Calculated properties

Calculations on the gas-phase dissociative ionization e⁻ + AlCl2(AsH3) → AlCl(AsH3) + Cl⁺ + 2 e⁻ with PBE0-D3(BJ)//ωB97X-D3(BJ) (remark: not checked against measurements) yield a 0 K thermochemical limit for the reaction of 16.43 eV. Calculations on the gas-phase dissociative ionization e⁻ + WH4 → WH3 + H⁺ + 2 e⁻ with ωB97M-V//ωB97X-D3(BJ) (remark: not checked against measurements) yield a 0 K thermochemical limit for the reaction of 16.40 eV. With B2GP-PLYP-D3(BJ)//ωB97X-D3(BJ), we obtain for the gas-phase dissociative electron attachment e⁻ + MoCp(OH)2 → MoCp(OH) + OH⁻ (remark: not checked against measurements; a ground state's spin is unsure) a 0 K thermochemical limit for the reaction of 1.90 eV. Calculations on the gas-phase dissociative ionization e⁻ + AuCl(CO) → Au(CO) + Cl⁺ + 2 e⁻ with r2SCAN-D4//ωB97X-D3(BJ) (remark: not checked against measurements) yield a 0 K thermochemical limit for the reaction of 17.71 eV. Calculations on the gas-phase dissociative ionization e⁻ + MoCl3(NEtMe) → MoCl2(NEtMe) + Cl⁺ + 2 e⁻ with ωB97M-V//ωB97X-D3(BJ) (remark: not checked against measurements) yield a 0 K thermochemical limit for the reaction of 16.37 eV. With CCSD(T)//ωB97X-D3(BJ), we obtain for dissociative ionization of gaseous Al(NH₃) to Al + NH₃⁺ + 2 e⁻ by electron impact (remark: not checked against measurements; a structure keeps a stray imaginary mode) a 0 K thermochemical limit for the reaction of 10.62 eV. Calculations on the gas-phase dissociative ionization e⁻ + MoO(acac) → MoO⁺ + acac + 2 e⁻ (acac: acetylacetonato) with ωB97M-V//ωB97X-D3(BJ) (remark: not checked against measurements; a ground state's spin is unsure) yield a 0 K thermochemical limit for the reaction of 12.64 eV. With ωB97M-V//ωB97X-D3(BJ), we obtain for the gas-phase dissociative ionization e⁻ + SbH2I → SbH2⁺ + I + 2 e⁻ (remark: not checked against measurements) a 0 K thermochemical limit for the reaction of 10.63 eV. Calculations on the gas-phase dissociative electron attachment e⁻ + InH3(NHMe2) → InH2(NHMe2)⁻ (as loosely held pieces) + H with r2SCAN-D4//ωB97X-D3(BJ) (remark: not checked against measurements) yield a 0 K thermochemical limit for the reaction of 2.21 eV. Calculations on the SiO⁺ + H + 2e⁻ channel in electron ionization of gaseous Si(O)H with ωB97M-V//ωB97X-D3(BJ) (remark: not checked against measurements) yield a 0 K thermochemical limit for the reaction of 12.31 eV. With r2SCAN-D4//ωB97X-D3(BJ), we obtain for the GeCl₂Br⁺ + Cl + 2e⁻ channel in electron ionization of gaseous GeCl₃Br (remark: not checked against measurements) a 0 K thermochemical limit for the reaction of 12.09 eV. With CCSD(T)//ωB97X-D3(BJ), we obtain for the F-loss channel forming CClBr⁻ in DEA to gaseous CFClBr (remark: not checked against measurements) a 0 K thermochemical limit for the reaction of 2.35 eV. With CCSD(T)//ωB97X-D3(BJ), we obtain for the gas-phase ion-pair formation e⁻ + SiFClI2 → SiFI2⁺ + Cl⁻ + e⁻ (remark: not checked against measurements) a 0 K thermochemical limit for the reaction of 8.52 eV. Calculations on the gas-phase dissociative electron attachment e⁻ + GeMe2(NH2) → GeMe2⁻ + NH2 with r2SCAN-D4//ωB97X-D3(BJ) (remark: not checked against measurements) yield a 0 K thermochemical limit for the reaction of 1.90 eV. Calculations on the Sc(OH)⁺ + O + 2e⁻ channel in electron ionization of gaseous ScO(OH) with r2SCAN-D4//ωB97X-D3(BJ) (remark: not checked against measurements) yield a 0 K thermochemical limit for the reaction of 13.08 eV. Calculations on the gas-phase dissociative ionization e⁻ + AlH(OMe)2 → Al(OMe)2⁺ + H + 2 e⁻ with CCSD(T)//ωB97X-D3(BJ) (remark: not checked against measurements) yield a 0 K thermochemical limit for the reaction of 10.48 eV. Calculations on dissociative electron attachment to gas-phase GaH(NH₃) producing GaH⁻ and NH₃ with CCSD(T)//ωB97X-D3(BJ) (remark: not checked against measurements) yield a 0 K thermochemical limit for the reaction of 0.25 eV. With PBE0-D3(BJ)//ωB97X-D3(BJ), we obtain for the gas-phase ion-pair formation e⁻ + ZnH(SMe) → ZnH⁺ + SMe⁻ + e⁻ (remark: not checked against measurements) a 0 K thermochemical limit for the reaction of 9.50 eV. Calculations on the gas-phase dissociative ionization e⁻ + MnI(CO)3 → Mn(CO)3 + I⁺ + 2 e⁻ with ωB97M-V//ωB97X-D3(BJ) (remark: not checked against measurements; includes a large, rough spin-orbit shift; a ground state's spin is unsure) yield a 0 K thermochemical limit for the reaction of 13.17 eV. With B2GP-PLYP-D3(BJ)//ωB97X-D3(BJ), we obtain for the gas-phase dissociative ionization e⁻ + HfF4(AsH3) → HfF4 + AsH3⁺ + 2 e⁻ (remark: not checked against measurements) a 0 K thermochemical limit for the reaction of 10.08 eV. Calculations on the gas-phase ion-pair formation e⁻ + TaCl(OMe) → Ta(OMe)⁺ + Cl⁻ + e⁻ with PBE0-D3(BJ)//ωB97X-D3(BJ) (remark: not checked against measurements; a ground state's spin is unsure) yield a 0 K thermochemical limit for the reaction of 8.24 eV. Calculations on the gas-phase dissociative ionization e⁻ + Si(nBu)F3 → SiF3 + nBu⁺ (rearranged) + 2 e⁻ with PBE0-D3(BJ)//ωB97X-D3(BJ) (remark: not checked against measurements) yield a 0 K thermochemical limit for the reaction of 11.09 eV. With B2GP-PLYP-D3(BJ)//ωB97X-D3(BJ), we obtain for the gas-phase dissociative electron attachment e⁻ + PhNHMe → C7H8N⁻ (SMILES C[N]c1ccccc1) + H (parent molecule: N-methylaniline) (remark: not checked against measurements) a 0 K thermochemical limit for the reaction of 2.17 eV. Calculations on the dissociative attachment process e + MnOCl → Cl⁻ + MnO in the gas phase with CCSD(T)//ωB97X-D3(BJ) (remark: not checked against measurements) yield a 0 K thermochemical limit for the reaction of 0.19 eV.